Simulation summary

Mn(OH)Cl (Pnma) | r²SCAN+U+rVV10 | electron mass within layers: 0.39 m_e | electron density of states mass: 0.39 m_e | effective density of conduction states at 300 K: 6.1e+18 per cm³ | distance to the next conduction band of its spin: 0.76 eV | hole mass: 11 m_e | hole mass within layers: 9.2 m_e
YMgInGe2 (P3m1, trigonal) | r²SCAN | electrons per atom (filled shells, Y 4d): 2.0 | band centre from the Fermi level (filled shells, Y 4d): -3.05 eV | electrons per atom (filled shells, In 5s): 1.1 | band centre from the Fermi level (filled shells, In 5s): -6.86 eV | electrons per atom (filled shells, In 5p): 2.0 | band centre from the Fermi level (filled shells, In 5p): -4.50 eV